First-principles data

CuO in #131, gallium on the copper site (GaCu), 1 in 16 by r2SCAN+rVV10 (remark: doubtful: the cells may be in different spin or electronic states, so their differences needn't come from the stated change) => density of states within about 0.4 eV of the Fermi level 0.564 states/eV per atom
CaCu5-type Pt5Nd, yttrium on the neodymium site (YNd), 1 in 6 by PBEsol => density of states within about 0.4 eV of the Fermi level 1.452 states/eV per atom, spin polarisation near the Fermi level 56.51 %, net spin moment of the cell 15.64 μB, largest spin moment on one atom 3.171 μB
CrB-type NiB, selenium on the boron site (SeB), 1 in 12 by r2SCAN+rVV10 => density of states within about 0.4 eV of the Fermi level 0.386 states/eV per atom
Ti2GaN in P63/mmc by PBEsol => density of states within about 0.4 eV of the Fermi level 0.422 states/eV per atom
Zr4Bi3 in I-43d, Sb substituting for Bi, 1 in 12 by HSE06 => density of states within about 0.4 eV of the Fermi level 0.594 states/eV per atom
A15 Mo3Si in #223, cadmium on the silicon site (CdSi), 12.5% Cd by HSE06 => density of states within about 0.4 eV of the Fermi level 0.386 states/eV per atom
Ti2Ta2AlC3 in P3m1, N substituting for C (site 2 of 6), 4.17% N by PBEsol => density of states within about 0.4 eV of the Fermi level 0.279 states/eV per atom
ZnCu6Pt in #123 by HSEsol => density of states within about 0.4 eV of the Fermi level 0.202 states/eV per atom
SrZn2Al6 in P4/mmm, neutral Zn vacancy, 36-atom cell by HSE03 => density of states within about 0.4 eV of the Fermi level 0.376 states/eV per atom
AlMn2Ti in #123, cobalt on the manganese site (CoMn), 1 in 16 by SOGGA => density of states within about 0.4 eV of the Fermi level 0.716 states/eV per atom, spin polarisation near the Fermi level -55.24 %, net spin moment of the cell 21 μB, largest spin moment on one atom 1.745 μB
In2Se in #12 by PBEsol => density of states within about 0.4 eV of the Fermi level 0.204 states/eV per atom
MgAu6Zn5 in C2/m by r2SCAN => density of states within about 0.4 eV of the Fermi level 0.229 states/eV per atom
SrRh2SiAs in I4mm by PBEsol => density of states within about 0.4 eV of the Fermi level 0.529 states/eV per atom
LiSr4Fe3O12 in Im-3m, neutral Sr vacancy, 40-atom cell by HSE06 => density of states within about 0.4 eV of the Fermi level 0.232 states/eV per atom, net spin moment of the cell 24.49 μB, largest spin moment on one atom 2.889 μB
VNbP in #157, neutral missing niobium atom (Va_Nb), 27-atom cell by TM => density of states within about 0.4 eV of the Fermi level 0.797 states/eV per atom
Ag2RhMg3 in #123 by r2SCAN => density of states within about 0.4 eV of the Fermi level 0.294 states/eV per atom